Calculated properties

[DFT (r2SCAN)] CrAu14Al (#38): average QTAIM atomic volume of Cr = 11.2 Å^3, average QTAIM atomic volume of Au = 18.6 Å^3, average QTAIM atomic volume of Al = 6.4 Å^3
[r2SCAN+U] RbCoVF6 (#15): average QTAIM atomic volume of Rb = 30.5 Å^3, average QTAIM atomic volume of Co = 9.1 Å^3, average QTAIM atomic volume of V = 7.7 Å^3, average QTAIM atomic volume of F = 15.2 Å^3
[DFT (r2SCAN)] Sr2Pd6Si (#166): average QTAIM atomic volume of Sr = 16.5 Å^3, average QTAIM atomic volume of Pd = 20.4 Å^3, average QTAIM atomic volume of Si = 11.7 Å^3
[DFT (r2SCAN)] Y6PdP2Se3 (#12): average QTAIM atomic volume of Y = 15.7 Å^3, average QTAIM atomic volume of Pd = 32.8 Å^3, average QTAIM atomic volume of P = 30.8 Å^3, average QTAIM atomic volume of Se = 32.1 Å^3
[r2SCAN+U] FePaAsO5 (C2/c): average QTAIM atomic volume of Fe = 14.2 Å^3, average QTAIM atomic volume of Pa = 15.9 Å^3, average QTAIM atomic volume of As = 13.8 Å^3, average QTAIM atomic volume of O = 16.1 Å^3
[r2SCAN+U] CrTiAsO6 (#163): average QTAIM atomic volume of Cr = 8.1 Å^3, average QTAIM atomic volume of Ti = 6.7 Å^3, average QTAIM atomic volume of As = 5.8 Å^3, average QTAIM atomic volume of O = 11.3 Å^3
[DFT (r2SCAN)] Sr4RhPd (C2/c): average QTAIM atomic volume of Sr = 26.6 Å^3, average QTAIM atomic volume of Rh = 40.9 Å^3, average QTAIM atomic volume of Pd = 51.8 Å^3
[DFT (r2SCAN)] NaSbTeO6 (#163): average QTAIM atomic volume of Na = 8.8 Å^3, average QTAIM atomic volume of Sb = 9.2 Å^3, average QTAIM atomic volume of Te = 8.7 Å^3, average QTAIM atomic volume of O = 15.7 Å^3
[r2SCAN+U] PaPuO4 (I41/amd): average QTAIM atomic volume of Pa = 15.2 Å^3, average QTAIM atomic volume of Pu = 16.8 Å^3, average QTAIM atomic volume of O = 12.3 Å^3
[DFT (r2SCAN)] BaPd3 (#166): average QTAIM atomic volume of Ba = 23.2 Å^3, average QTAIM atomic volume of Pd = 19.4 Å^3
[DFT (r2SCAN)] Cu4(PO4)3 (#15): average QTAIM atomic volume of Cu = 9.5 Å^3, average QTAIM atomic volume of P = 2.8 Å^3, average QTAIM atomic volume of O = 13.5 Å^3
[DFT (r2SCAN)] YCuZnGe2 (#119): average QTAIM atomic volume of Y = 16.3 Å^3, average QTAIM atomic volume of Cu = 14.8 Å^3, average QTAIM atomic volume of Zn = 14.3 Å^3, average QTAIM atomic volume of Ge = 21.1 Å^3
[r2SCAN+rVV10] C8H8O4Zn (#2): average QTAIM atomic volume of Zn = 11.2 Å^3, average QTAIM atomic volume of H = 6.7 Å^3, average QTAIM atomic volume of C = 7.8 Å^3, average QTAIM atomic volume of O = 16.0 Å^3
[DFT (r2SCAN)] Sc6As5Te (#12): average QTAIM atomic volume of Sc = 11.3 Å^3, average QTAIM atomic volume of As = 30.6 Å^3, average QTAIM atomic volume of Te = 34.7 Å^3
[DFT (r2SCAN)] Ti5S4 (#87): average QTAIM atomic volume of Ti = 10.9 Å^3, average QTAIM atomic volume of S = 23.3 Å^3
[DFT (r2SCAN)] SrScPt2Zn (#119): average QTAIM atomic volume of Sr = 18.4 Å^3, average QTAIM atomic volume of Sc = 11.5 Å^3, average QTAIM atomic volume of Pt = 29.7 Å^3, average QTAIM atomic volume of Zn = 16.6 Å^3
[DFT (r2SCAN)] ZrCuAuAl (#186): average QTAIM atomic volume of Zr = 14.3 Å^3, average QTAIM atomic volume of Cu = 16.6 Å^3, average QTAIM atomic volume of Au = 26.4 Å^3, average QTAIM atomic volume of Al = 10.4 Å^3
[DFT (r2SCAN)] YPd4Au8 (#139): average QTAIM atomic volume of Y = 15.6 Å^3, average QTAIM atomic volume of Pd = 15.3 Å^3, average QTAIM atomic volume of Au = 19.8 Å^3
[DFT (r2SCAN)] TiZnSn (#65): average QTAIM atomic volume of Ti = 12.3 Å^3, average QTAIM atomic volume of Zn = 16.2 Å^3, average QTAIM atomic volume of Sn = 24.2 Å^3
[DFT (r2SCAN)] Ca4Ag2Sn (#166): average QTAIM atomic volume of Ca = 17.2 Å^3, average QTAIM atomic volume of Ag = 45.7 Å^3, average QTAIM atomic volume of Sn = 42.4 Å^3
[DFT (r2SCAN)] AgMoAsO6 (#163): average QTAIM atomic volume of Ag = 17.9 Å^3, average QTAIM atomic volume of Mo = 8.8 Å^3, average QTAIM atomic volume of As = 6.0 Å^3, average QTAIM atomic volume of O = 13.1 Å^3
[DFT (r2SCAN)] BaSn(SO4)2 (#147): average QTAIM atomic volume of Ba = 24.0 Å^3, average QTAIM atomic volume of Sn = 22.3 Å^3, average QTAIM atomic volume of S = 3.6 Å^3, average QTAIM atomic volume of O = 16.7 Å^3
[DFT (r2SCAN)] LiPa9O20 (#2): average QTAIM atomic volume of Li = 4.0 Å^3, average QTAIM atomic volume of Pa = 15.9 Å^3, average QTAIM atomic volume of O = 12.7 Å^3
[DFT (r2SCAN)] Sr3Mg7Ag2 (#166): average QTAIM atomic volume of Sr = 24.0 Å^3, average QTAIM atomic volume of Mg = 23.3 Å^3, average QTAIM atomic volume of Ag = 49.7 Å^3
[DFT (r2SCAN)] Zr2In3 (#43): average QTAIM atomic volume of Zr = 18.1 Å^3, average QTAIM atomic volume of In = 25.0 Å^3
[DFT (r2SCAN)] CaIrIn3Ga (Pmma): average QTAIM atomic volume of Ca = 15.2 Å^3, average QTAIM atomic volume of Ir = 24.2 Å^3, average QTAIM atomic volume of In = 24.1 Å^3, average QTAIM atomic volume of Ga = 21.1 Å^3
[r2SCAN+U] Ni(BF4)F (#15): average QTAIM atomic volume of Ni = 9.0 Å^3, average QTAIM atomic volume of B = 1.0 Å^3, average QTAIM atomic volume of F = 14.2 Å^3
[DFT (r2SCAN)] Y2ZnS4 (#62): average QTAIM atomic volume of Y = 14.6 Å^3, average QTAIM atomic volume of Zn = 13.4 Å^3, average QTAIM atomic volume of S = 31.4 Å^3
[DFT (r2SCAN)] Ba6Ag5Ga (#71): average QTAIM atomic volume of Ba = 30.2 Å^3, average QTAIM atomic volume of Ag = 37.7 Å^3, average QTAIM atomic volume of Ga = 39.1 Å^3
[r2SCAN+rVV10] Na3NpSb3Se8 (#166): average QTAIM atomic volume of Na = 9.7 Å^3, average QTAIM atomic volume of Np = 20.2 Å^3, average QTAIM atomic volume of Sb = 22.0 Å^3, average QTAIM atomic volume of Se = 36.1 Å^3
[r2SCAN+rVV10] Si2H6S (Pbcn): average QTAIM atomic volume of Si = 6.3 Å^3, average QTAIM atomic volume of H = 12.7 Å^3, average QTAIM atomic volume of S = 32.9 Å^3
[r2SCAN+rVV10] Ag2PbF6 (P-1): average QTAIM atomic volume of Ag = 15.9 Å^3, average QTAIM atomic volume of Pb = 21.3 Å^3, average QTAIM atomic volume of F = 14.0 Å^3